First-principles data

YNi2Zn10 [Fmmm, #69] by r²SCAN -> unscreened intraband plasma energy 4.54 eV, lowest unscreened intraband plasma energy over electric-field directions 4.43 eV, lowest plasmon energy ħω_pl 12.80 eV, LSPR quality factor −ε′/ε″ (λ = 633 nm) 0.33, solar-weighted absorptance of an optically thick sample 32 %, T_lum (film thickness 10 nm) 22 %
NpTaO6 [C2/m, #12] by r²SCAN -> average volume per atom 15.0 Å³ per atom
K6PuO6 [R-3] by r2SCAN+U -> distance between the nearest plutonium and oxygen atoms 2.10 Å, distance between the nearest potassium and oxygen atoms 2.62 Å
Mg2Fe3P [R-3m, #166] by r²SCAN -> net spin moment 0.00 Bohr magnetons per atom
Ti2Pt2GaSb [I-42d] by r²SCAN -> m* of holes parallel to the (001) plane 1.5 m_e, c-axis hole mass mh,c 1.6 m_e
Li4V2(HPO4)3(PO4) [P1, #1] by r2SCAN+U -> number of electrons in occupied 3d states per V atom 3.2, V 3d-band center vs. EF (occupied states) -2.10 eV, number of electrons in occupied 1s states per H atom 0.3, H 1s-band center vs. EF (occupied states) -10.36 eV, number of electrons in occupied 3p states per P atom 1.1, P 3p-band center vs. EF (occupied states) -7.95 eV
SrLaAsS [R3m, #160] by r2SCAN+rVV10 -> distance between the nearest lanthanum and arsenic atoms 2.99 Å, distance between the nearest lanthanum and sulfur atoms 3.04 Å, distance between the nearest strontium and sulfur atoms 3.09 Å
ScRuRhIn [Pmmm, #47] by r²SCAN -> abs(CQ) for In 111 MHz, frequency of the uppermost In NQR line 17.5 MHz